DFT results

According to PET-MAD-S 1.6 (machine-learned potential), cubic ordered Mg0.25Hg0.75S (space group P-43m, #215) has an E_f of -0.58 eV atom⁻¹.
According to r2SCAN, rhombohedral NaF3 (space group R-3m, #166) has an E_f of -1.45 eV atom⁻¹.